With HISS + one-dimensional multiphonon theory with HSE06 coupling, we obtain for Be on C's site in 4H-SiC in P63mc (on the quasi-cubic site of C, net spin 1 μB at charge +3 and 0 μB at charge +2) (remark: it has rearranged away from the named sites; a lower electronic state was found; the repulsion is overstated; such values missed their lab check badly, and real capture can be far faster) a hole capture cross section by direct multiphonon emission at 300 K for the defect in charge state +2 of 8.3e-20 cm². Calculations on a Ta-for-Hf substitution in HfO$_2$ (hafnium oxide) in Pca2$_1$ (net spin moment: 1 μB for charge 0, 2 μB for charge -1) with HISS + one-dimensional multiphonon theory with HSE06 coupling (remark: such values missed their lab check badly, and real capture can be far faster) yield an electron capture cross section by direct multiphonon emission at 300 K for the defect in charge state 0 of 3.7e-15 cm². Calculations on a Sb-for-N substitution in alpha-gallium nitride (net spin moment: 1 μB for charge +1, 0 μB for charge 0) with r²SCAN + one-dimensional multiphonon theory with HSE06 coupling (remark: other routes probably dominate; such values missed their lab check badly, and real capture can be far faster) yield an electron capture cross section by direct multiphonon emission at 300 K for the defect in charge state +1 of 5.6e-24 cm². With HISS + one-dimensional multiphonon theory with HSE06 coupling, we obtain for N on O's site in InGaZnO4 in P2/m (with its cations ordered, on the O site with 2 Ga + 2 Zn neighbours at a mean 1.99 Å, net spin 2 μB at charge +3 and 1 μB at charge +2) (remark: one charge is never the lowest (negative U); the spin is unsure; an unsure charge correction; the repulsion is overstated; such values missed their lab check badly, and real capture can be far faster) a hole capture cross section by direct multiphonon emission at 300 K for the defect in charge state +2 of 9.2e-22 cm².